First-principles data

With transition-state theory on rev-vdW-DF2//r2SCAN+rVV10, we obtain for the reaction [C2H5O]* + Hf(NMe2)4 → NMe2* + [C2H5O]Hf(NMe2)3 (Hf(NMe2)4 = tetrakis(dimethylamido)hafnium) at a full inhibitor layer of ethanol (bound by EtOH + OH* → C2H5O* + H2O; 5.4 per nm²) on a-Al2O3 with an OH site density of 7.2 sites/nm² (1.11 nm² periodic slab, gas held at 10 Pa) (remark: not checked against measurements; from a constrained structure, not a true saddle; in the adsorbed product the ligand only bridges to the surface; one patch of a glass that a learned potential made; the products lie above the transition state; the separated products may be too high; the slab has a lower form; with estimated vibrations) a log10 of the net rate per site in s⁻¹ at 150 °C, for this reaction in the absence of competing ones of -13.3, a log10 of the net rate per site in s⁻¹ at 250 °C, for this reaction in the absence of competing ones of -11.8 and a log10 of the net rate per site in s⁻¹ at 350 °C, for this reaction in the absence of competing ones of -10.7.
Calculations on V_O in a-In-Ga-O (In:Ga = 1:5) (number of atoms: 180, sample index: 5) with HSE06 (relaxed in HSE06) (remark: a learned potential made the glass; not checked against measurements; the RPA puts such levels lower in energy; corrected for the glass's own relaxation) yield a defect level +2/0 below E_C (positive = below the CBM), with each charge state at its minimum-energy site of 0.25 eV.
With HSE06//r2SCAN+rVV10, we obtain for the hydroxylated (0001) surface of wurtzite ZnO with 5.6 nm⁻² bridging OH, after Br-for-OH exchange of 5.5 nm⁻² (surface area of 1.08 nm² per cell) (remark: the polar slab has an unscreened field) a slab VBM vs. vacuum of -8.00 eV and a lowest empty electronic level of the slab, measured from vacuum of -5.13 eV.
Calculations on SiCl3N(CH3)2* on Co/Si-terminated CoSi2(110) with detailed balance with unit sticking on r2SCAN+rVV10//rev-vdW-DF2 (remark: the same calculation in rev-vdW-DF2 missed its lab check on binding energies) yield a log₁₀ of the desorption rate coefficient in s⁻¹ at 200 °C of 9.5, a log₁₀ of the desorption rate coefficient in s⁻¹ at 300 °C of 10.8 and a log₁₀ of the desorption rate coefficient in s⁻¹ at 400 °C of 11.7.
Calculations on Mo(110) with one threefold-site O atom per two top-layer Mo atoms (2×1 periodicity) with r2SCAN on r2SCAN+rVV10 geometries yield a WF of 5.09 eV.
With HSE06 on r2SCAN geometries, we obtain for a Zn atom (bonded to 4 O at 1.98 to 2.01 Å) in a-InGaZnO (In:Ga:Zn = 3:1:2) (pristine structure from quench run 2) (remark: such values missed their lab check; a learned potential made the glass) a C_Q (e²qQ/h) of ⁶⁷Zn of -16.3 MHz.
Calculations on the gas-phase reaction Sb(iBu)3 → SbH(iBu)2 + Me2C=CH2 with PBE0-D3(BJ) (remark: not checked against measurements) yield a ΔH^‡(298 K), single step of 242.5 kJ mol⁻¹ and an entropy of activation at 298 K and 1 bar (one step) of 9 J/(mol K).
Calculations on gaseous CF3CN (name: trifluoroacetonitrile) with binary-encounter-Bethe (BEB) theory on Hartree-Fock orbitals with an ωB97M-V threshold (remark: not checked against measurements) yield an electron energy at the ionization cross section maximum of 113 eV.